[HSE] 4H-silicon carbide in P6_3mc, H interstitial (H_i), 4H polytype, charge 0, spin 1/2, about C3v symmetry, nucleus: C with 4 Si at 1.88 to 1.91 Å and 1 H at 2.09 Å, 2.09 Å from the atom with the most spin, mean of 3 alike (remark: this charge is never the stable one): ¹³C isotropic hyperfine parameter a_iso = 21.2 MHz, dipolar part of the ¹³C hyperfine interaction, (A∥ − A_iso)/2 = 4.27 MHz, spin density integrated over the atom's Voronoi cell = 0.039 electrons, Ns↑ − Ns↓ in the atom's PAW sphere = 0.004 electrons, net p-electron spin within the atom's projector augmented-wave sphere = 0.019 electrons